r2SCAN+rVV10 shifted to the HSE06 gap run on ZrCuCsBr6 (C2) finished: n at 589 nm along the indicatrix axis 6° from the crystallographic c axis = 1.92, refractive index (589 nm, nearly ⊥ bc plane) = 2.02, refractive index along the b axis at 589 nm = 2.08
r2SCAN shifted to the HSE06 gap run on Ba3ReO5Cl2 (Cmcm) finished: index of refraction for a-polarized light (589 nm) = 1.91, refractive index along the b axis at 589 nm = 1.87, refractive index for 589 nm light polarised parallel to the c-axis = 1.90
r2SCAN shifted to the HSE06 gap run on Gd5O4(SeO3)2Br3 (C2/m) finished: n at 589 nm along the indicatrix axis 30° from the crystallographic c axis = 1.96, refractive index along the b axis at 589 nm = 2.02, n (λ = 589 nm, E at 28° to a) = 2.06
r2SCAN+rVV10 shifted to the HSE06 gap run on AuKS3 (C2/c) finished: refractive index along the b axis at 589 nm = 2.27, n at 589 nm along the indicatrix axis 13° from the crystallographic c axis = 2.35, n (λ = 589 nm, E at 27° to a) = 2.85
r2SCAN shifted to the HSE06 gap run on CdRaF4 (Cmc21) finished: index of refraction for a-polarized light (589 nm) = 1.56, refractive index along the b axis at 589 nm = 1.55, refractive index for 589 nm light polarised parallel to the c-axis = 1.55
r2SCAN+rVV10 shifted to the HSE06 gap run on CeBaS3 (Pnma) finished: index of refraction for a-polarized light (589 nm) = 3.12, refractive index along the b axis at 589 nm = 3.11, refractive index for 589 nm light polarised parallel to the c-axis = 3.07
r2SCAN+rVV10 shifted to the HSE06 gap run on Bi2OS2 (Ibam) finished: index of refraction for a-polarized light (589 nm) = 3.37, refractive index along the b axis at 589 nm = 4.57, refractive index for 589 nm light polarised parallel to the c-axis = 3.94
r2SCAN shifted to the HSE06 gap run on Pu3HgCs2O12 (C2/m) finished: n at 589 nm along the indicatrix axis 20° from the crystallographic c axis = 2.30, index of refraction at 589 nm along a principal axis tilted 8° from b = 2.36, n (λ = 589 nm, E at 53° to a) = 2.41
r2SCAN+rVV10 shifted to the HSE06 gap run on HgTl2Cl3F (Immm) finished: index of refraction for a-polarized light (589 nm) = 2.05, refractive index along the b axis at 589 nm = 2.12, refractive index for 589 nm light polarised parallel to the c-axis = 2.21
r2SCAN shifted to the HSE06 gap run on Al4GaCuSe8 (P-42m) finished: index of refraction at 589 nm for light polarized perpendicular to the c-axis = 2.56, refractive index for 589 nm light polarised parallel to the c-axis = 2.65
r2SCAN+rVV10 shifted to the HSE06 gap run on Bi2InS4I (C2/m) finished: n at 589 nm along the indicatrix axis 19° from the crystallographic c axis = 3.24, n (λ = 589 nm, E at 44° to a) = 3.51, refractive index along the b axis at 589 nm = 3.54
r2SCAN+rVV10 shifted to the HSE06 gap run on C10H6Cl2N2O2 (P21/c) finished: n (λ = 589 nm, E at 50° to a) = 1.80, refractive index along the b axis at 589 nm = 1.81, n at 589 nm along the indicatrix axis 27° from the crystallographic c axis = 2.12
r2SCAN shifted to the HSE06 gap + spin-orbit coupling run on TlNaB2Cl8 (R-3) finished: index of refraction at 589 nm for light polarized perpendicular to the c-axis = 1.82, refractive index for 589 nm light polarised parallel to the c-axis = 1.81
r2SCAN+rVV10 shifted to the HSE06 gap run on C20H12CuN2O4 (C2/c) finished: refractive index along the b axis at 589 nm = 1.73, n (λ = 589 nm, E at 8° to a) = 1.73, index of refraction at 589 nm almost perpendicular to the ab-plane = 2.02
r2SCAN+U shifted to the HSE06 gap run on MnZrB2O6 (R-3) finished: index of refraction at 589 nm for light polarized perpendicular to the c-axis = 1.91, refractive index for 589 nm light polarised parallel to the c-axis = 1.85
r2SCAN+rVV10 shifted to the HSE06 gap run on ReCs2I5Br (I4mm) finished: index of refraction at 589 nm for light polarized perpendicular to the c-axis = 2.48, refractive index for 589 nm light polarised parallel to the c-axis = 2.37
r2SCAN shifted to the HSE06 gap + spin-orbit coupling run on RaSbO2At (Cmcm) finished: index of refraction for a-polarized light (589 nm) = 2.24, refractive index along the b axis at 589 nm = 2.22, refractive index for 589 nm light polarised parallel to the c-axis = 2.28
r2SCAN+rVV10 shifted to the HSE06 gap run on CaB2N2H10 (C2) finished: n at 589 nm along the indicatrix axis 22° from the crystallographic c axis = 1.67, refractive index along the b axis at 589 nm = 1.69, n (λ = 589 nm, E at 26° to a) = 1.69
r2SCAN+rVV10 shifted to the HSE06 gap run on PuPbCl6 (R-3) finished: index of refraction at 589 nm for light polarized perpendicular to the c-axis = 2.06, refractive index for 589 nm light polarised parallel to the c-axis = 2.13
r2SCAN shifted to the HSE06 gap run on tetragonal Na3SbS4 (P-421c) finished: index of refraction at 589 nm for light polarized perpendicular to the c-axis = 2.25, refractive index for 589 nm light polarised parallel to the c-axis = 2.22
r2SCAN+rVV10 shifted to the HSE06 gap run on SrPa2S6 (P-31m) finished: index of refraction at 589 nm for light polarized perpendicular to the c-axis = 2.68, refractive index for 589 nm light polarised parallel to the c-axis = 2.40
r2SCAN+U+rVV10 shifted to the HSE06 gap run on VCuCs2Cl6 (P-3m1) finished: index of refraction at 589 nm for light polarized perpendicular to the c-axis = 1.54, refractive index for 589 nm light polarised parallel to the c-axis = 2.10
r2SCAN+rVV10 shifted to the HSE06 gap run on InHgTlCl2 (P21/m) finished: n (λ = 589 nm, E at 35° to a) = 2.81, n at 589 nm along the indicatrix axis 30° from the crystallographic c axis = 3.21, refractive index along the b axis at 589 nm = 3.23
r2SCAN+rVV10 shifted to the HSE06 gap run on GeAs4Se7 (P-3m1) finished: index of refraction at 589 nm for light polarized perpendicular to the c-axis = 5.50, refractive index for 589 nm light polarised parallel to the c-axis = 7.80